Calculated properties

V2WCr3 [Cmmm] | r²SCAN | volume per atom 13.0 Å³/atom
K3Cu2NiF9 [P-3m1] | r2SCAN+U | volume per atom 12.9 Å³/atom